Compound & Space group & Case & experimental value & Theory & Remark & Result \\
\hline
MgGe2ZnO4 & P3m1 & - & - & SevenNet-0 (machine-learned potential) & - & minimum optical phonon frequency ω$_{min}$ at the Γ point (imaginary modes negative) -86.80 1/cm \\
VWO$_5$ & Pmc2$_1$ & - & - & SevenNet-0 (machine-learned potential) & - & atomic volume 17.2 Å3/atom \\
HfCr2 & Fd-3m & - & - & revPBE & - & atomic volume 15.1 Å3/atom \\
Ge$_2$HfSnO$_6$ & P4/mmm & - & - & DFT-PBEsol & - & average electron effective mass 0.28 m_e \\
Ga$_4$TeSe$_3$ & P3m1 & ε_[11$\bar{2}$0] = +2.25%, uniaxial & - & DFT (LDA) & - & strain energy 3.220 meV per atom; uniaxial stress σ (positive in tension) 1.805 GPa \\
HfMoZr$_2$S$_8$ & C2/m & - & - & DFT-PBE & - & net magnetization 0.13 Bohr magnetons per atom \\
Nb3MoRu5Co3 & Pmm2 & +1% uniaxial strain along [001] & - & MACE-MPA-0 (machine-learned potential) & - & strain energy 0.664 meV per atom; uniaxial stress σ (positive in tension) 1.514 GPa \\
ZrSi3O8 & Cmmm & - & - & B3LYP & - & calculated band-gap energy 5.12 eV \\
LaPd$_2$ & P6/mmm & +2% (0001) biaxial strain, out-of-plane dimension fixed & - & DFT-r2SCAN & - & electronic density of states near the Fermi level (within about 0.2 eV) 0.515 states/eV per atom; average Fermi velocity 4.792 10⁵ m/s \\
PbTiO$_2$S & Amm2 & at p = 8 GPa & - & CHGNet 0.3.0 (machine-learned potential) & - & atomic volume 15.0 Å3/atom \\
HgCuSTe & R3m & - & - & PET-OMat-S (machine-learned potential) & without LO-TO splitting & top zone-centre optical mode 309 1/cm \\
Sr$_2$TiFeO$_6$ & Fm$\bar{3}$m & - & - & AM05 & doubtful & electronic density of states near the Fermi level (within about 0.2 eV) 0.346 states/eV per atom; DOS spin polarization near E$_F$ -92.91 %; maximum spin magnetic moment on a single atom 1.587 Bohr magnetons \\
AgCoSbF6 & P42nm & - & - & DFT-r2SCAN & - & net magnetization 0.33 Bohr magnetons per atom \\
Sb$_4$Bi$_3$Br$_3$ & C2/m & at p = 2 GPa & - & PET-OMAD-S (machine-learned potential) & - & atomic volume 29.7 Å3/atom \\
CuMg$_4$As$_3$ & P$\bar{6}$m2 & - & - & DFT-PBEsol & - & enthalpy of formation -0.22 eV per atom \\
Ru$_2$Cu$_3$Al$_3$ & P$\bar{6}$m2 & - & - & DFT-PBE & - & density 6.698 g/cm3; nearest-neighbor distance averaged over all atoms 2.466 Å; lattice constant a 4.188 Å; c 7.732 Å; avg. NN distance at the Ru site (11 neighbors) 2.624 Å \\
barium manganite & R3m & - & - & DFT-PBEsol & - & calculated band-gap energy 1.29 eV \\
Zn$_3$S$_2$Te & P3m1 & - & - & DFT-PBE & - & m$_h$* (harmonic average over directions) 0.243 m_e \\
HfSSe & - & sheet, +0.8% uniaxial strain along a shortest lattice vector & - & DFT-PBEsol & doubtful & EA 5.02 eV \\
Pb$_2$SnTiO$_6$ & P4mm & ε_[110] = +1.2%, uniaxial & - & DFT-PBE & - & lattice constant a 5.699 Å; c 4.267 Å; density 8.114 g/cm3; nearest-neighbor distance averaged over all atoms 2.068 Å; minimum distance from Pb to its nearest neighbors 2.551 Å; maximum distance from Pb to its first-shell neighbors 2.902 Å \\
Nb$_3$WO$_8$ & Cmmm & biaxial ε$_∥$ = -1%, (010) plane & - & DFT (LDA) & - & electronic density of states near the Fermi level (within about 0.4 eV) 0.449 states/eV per atom \\
α-cobalt sulphate & - & biaxial ε$_∥$ = +1.2%, (100) plane & - & DFT-r2SCAN & - & calculated band-gap energy 1.58 eV \\
1T-hafnium disulphide & - & - & bulk modulus 31.9 GPa & optB88-vdW & - & bulk modulus K 41 GPa \\
Pd$_2$GeSi & Pmn2$_1$ & ε_[001] = +1.5%, uniaxial & - & DFT-PBEsol & - & maximum distance from Si to its first-shell neighbors 2.845 Å; average strain perpendicular to the loading direction -0.615 % \\